{"compound": "HfTiO4", "space_group": "C2/m", "system": "C2/m order with 75% unlike pairs", "method": "PBE", "total energy minus that of the C2/m configuration in which 25% of pairs are unlike [meV per atom]": -17.51}
{"compound": "monoclinic ordered Hf0.5Zr0.5O2", "space_group": "No. 12", "system": "C2/m order with 75% unlike pairs", "method": "PET-OMAD-S (machine-learned potential)", "total energy minus that of the C2/m configuration in which 25% of pairs are unlike [meV per atom]": -0.858}